Formula, Symmetry, Theory, Result
Ti5Ru4Pd, P4/mmm, r2SCAN meta-GGA, N(E) within ~0.2 eV of E_F 0.654 states/eV per atom
strontium indium gallium oxide Sr2In3GaO8, R-3m, MACE-MPA-0 (machine-learned potential), polycrystalline shear modulus in the Voigt-Reuss-Hill approximation 32.00 GPa; Hill-averaged Young's modulus 87.64 GPa; largest normal-mode wavenumber at the simulation cell's Brillouin-zone center 575.6 cm^-1; ΔE_mix vs. Fd-3m SrIn2O4 and Fd-3m SrGa2O4 8.522 meV/atom; Hill-averaged Poisson ratio 0.369; v_L (polycrystal) 5.229 km s⁻¹